DFT results

| Crystal | System | Method | Remark | Result |
|---|---|---|---|---|
| HfO$_2$ in the antipolar Pbca structure, dual-substituted on the cation sublattice with 3.12% Sr and 6.25% Ta | no applied stress, one SQS realization with cell contents Hf$_{29}$Ta$_2$SrO$_{64}$ | HSE06 on r2SCAN+rVV10 geometries | not checked against measurements | calculated band gap (counting any defect levels) 5.3 eV |
| polar orthorhombic (Pca21) ZrO2 with Ti on 12.5% of the cation sites | (111) film at -2% biaxial strain, one quasi-random Zr28Ti4O64 cell, lowest unconstrained path found for polarization reversal in 32 formula units | HSE06 on r2SCAN+rVV10 geometries | - | calculated band gap (at the transition state) 4.7 eV |
| In-substituted polar orthorhombic ZrO$_2$ with In on 6.25% of cation sites and 1.56% of the O sites vacant to compensate it | (001) film, +2% biaxial strain, Zr$_{30}$In$_2$O$_{63}$ SQS cell, homogeneous polarization switching via the tetragonal phase | HSE06 on r2SCAN+rVV10 geometries | the tetragonal structure is no minimum here, so the path may pass by others | calculated band gap (at the transition state) 5.0 eV |
| antipolar o-HfO$_2$ (Pbca) with 3.12% anion-site N doping compensated by V_O on 1.56% of O sites | sharing the in-plane lattice of the polar phase's (111) film at +2% biaxial strain, in the orientation where its own energy is lowest, Hf$_{32}$O$_{61}$N$_2$ computational cell | DFT (PBEsol) | not checked against measurements | calculated band gap (counting any defect levels) 3.5 eV |
| rock salt Zn0.67Mg0.33O with uncompensated vacancies on 4.17% of the O sites | no applied stress, one SQS realization with cell contents Zn$_{32}$Mg$_{16}$O$_{46}$ | HSE06 on r2SCAN+rVV10 geometries | this method missed its lab check | calculated band gap (counting any defect levels) 1.9 eV |
| monoclinic (P21/c) Hf0.75Zr0.25O2 with Ge on 3.12% of the cation sites | stress-free, one quasi-random Hf23Zr8GeO64 cell | HSE06 on r2SCAN+rVV10 geometries | not checked against measurements | calculated band gap (counting any defect levels) 5.3 eV |
| SnS$_2$-supported HfSSe layer (Se-Hf-S upward) in AbC AcB registry | stacking order: bottom → top, anions: uppercase, in-plane lattices: strained to match | rev-vdW-DF2 with spin-orbit coupling | not checked against measurements | calculated band gap 0.4 eV |
| t-phase HfO$_2$ (P42/nmc) with 6.25% Tm (cation-site basis) and 1.56% compensating O vacancies (O-site basis) | no applied stress, one SQS realization with cell contents Hf$_{30}$Tm$_2$O$_{63}$ | HSE06 on r2SCAN+rVV10 geometries | not checked against measurements; 4f levels left out | calculated band gap (counting any defect levels) 6.0 eV |